{"formula": "AgSbOSe", "sg": "#129", "xc": "r²SCAN with spin–orbit coupling", "band gap Eg including spin-orbit coupling (r2SCAN) [eV]": 0.31}
{"formula": "Na6OSe2", "sg": "P-3m1", "xc": "r2SCAN", "hull distance [meV/atom]": 47, "cohesive energy per atom [eV per atom]": 2.84, "ρ [g/cm3]": 2.88}
{"formula": "Ag2ScGaS4", "sg": "#82", "xc": "r2SCAN", "volume per atom [Å3/atom]": 22.9}
{"formula": "α-MoCl3", "sg": "#12", "xc": "r²SCAN+U+rVV10", "effective mass of holes at 2° to the c-axis [m0]": 2.3, "hole effective mass along b [m0]": 3.8, "hole effective mass at 2° from the normal to the bc plane [m0]": 3.9}
{"formula": "Ag7NbS6", "sg": "#1", "xc": "r2SCAN", "average Bader volume of Ag [Å³]": 19.5, "average Bader volume of Nb [Å³]": 13.4, "average Bader volume of S [Å³]": 24.9}
{"formula": "AcBi2O4Br", "sg": "#123", "xc": "r2SCAN", "hull distance [meV/atom]": 0.0, "cohesive energy per atom [eV per atom]": 4.68, "ρ [g/cm3]": 8.50, "formation energy with SOC [eV per atom]": -1.973}
{"formula": "Ni4Al11", "sg": "P-1", "xc": "r2SCAN", "product of resistivity and electron mean free path along the least favourable axis [×10⁻¹⁶ Ω m²]": 17.7}
{"formula": "Bi3SbTe6", "sg": "P21/m", "xc": "r²SCAN+rVV10", "hole band mass in a direction inclined at 4° to [100] [m0]": 0.43, "hole effective mass along b [m0]": 1.2, "valence-band hole effective mass at an angle of 4° to the reciprocal axis c* [m0]": 1.9}